Simulation summary

HSE06 gives hexagonal alumina (Al₂O₃) [P6₃/mmc] a formation energy from the elements of -3.05 eV/atom. In experiments on Al2O3 (rhombohedral, R-3c), the formation enthalpy is -1675.7 kJ/mol (298 K).

r²SCAN gives K2TiF4Cl2 [C2/m] a formation energy from the elements of -3.04 eV/atom.

r²SCAN gives Cd2Hg4Se3S3 [P1] a formation energy from the elements of -0.42 eV/atom.

r²SCAN predicts that tetragonal silver zinc gallium sulfide AgZn₂GaS₄ [I4̄2m] has a formation energy from the elements of -0.82 eV/atom.

HSE06 predicts that rhombohedral molybdenum nitride Mo₃N₂ [R3̄m] has a formation energy from the elements of -0.33 eV/atom.

PET-OMAD-S (machine-learned potential) gives monoclinic ordered CdSe₀.₈Te₀.₂ [C2/m] a formation energy from the elements of -0.42 eV/atom.

r²SCAN gives cubic potassium hexafluorotantalate (KTaF₆) [Fm3̄m] a formation energy from the elements of -3.50 eV/atom.

SevenNet-l3i5 (machine-learned potential) gives Ru3As7P5 [P1] a formation energy from the elements of -0.29 eV/atom.

HSE06 predicts that tetragonal V₂Os₃ intermetallic [I4/mmm] has a formation energy from the elements of -0.24 eV/atom.

WC gives InGa2AsBi2 [I-4m2] (remark: doubtful: it includes the strain energy of another functional's geometry) a formation energy from the elements of -0.01 eV/atom.

rVV10 predicts that LuSbI6 [C2] has a formation energy from the elements of -1.21 eV/atom.

rev-vdW-DF2 gives rhombohedral TaNSe [R3̄m] a formation energy from the elements of -1.04 eV/atom.

PET-OMat-S (machine-learned potential) gives rhombohedral BaPdInSn intermetallic [R3m] a formation energy from the elements of -0.58 eV/atom.

GGA-PBEsol gives monoclinic Y₄LaSi₂O₁₂ [C2/m] a formation energy from the elements of -3.28 eV/atom.

HSE06 gives rhombohedral rubidium gold silicide RbAu₃Si [R3m] a formation energy from the elements of -0.22 eV/atom.

GGA-PBEsol gives tetragonal strontium barium zinc nitride SrBaZnN₂ [I4mm] a formation energy from the elements of -0.57 eV/atom.

GGA-PBEsol gives MgHg2Zn3Se6 [P3m1] a formation energy from the elements of -0.57 eV/atom.

r²SCAN predicts that monoclinic CoFBr [P2₁/m] (remark: doubtful: it includes the strain energy of another functional's geometry) has a formation energy from the elements of -1.45 eV/atom.

LDA predicts that monoclinic Sn₆Se₂TeS₃ [C2] (remark: doubtful: it includes the strain energy of another functional's geometry) has a formation energy from the elements of -0.40 eV/atom.

SevenNet-0 (machine-learned potential) predicts that tetragonal indium phosphate (InPO₄) [I4̄] has a formation energy from the elements of -2.00 eV/atom.

GGA-PBEsol gives monoclinic calcium germanide Ca₂Ge₃ [C2/m] a formation energy from the elements of -0.35 eV/atom.

PET-OMAD-S (machine-learned potential) gives hexagonal Ta₃CN₂ [P6̄2m] a formation energy from the elements of -1.06 eV/atom.

MACE-MPA-0 (machine-learned potential) predicts that tetragonal RuK₂O₂Cl₄ [I4/mmm] has a formation energy from the elements of -1.29 eV/atom.

r2SCAN+D3(BJ) gives tetragonal lithium sodium molybdenum selenide LiNaMoSe₄ [I4̄] (remark: doubtful: it relaxed to a cell whose proportions differ from the given one's by over 8%) a formation energy from the elements of -0.72 eV/atom.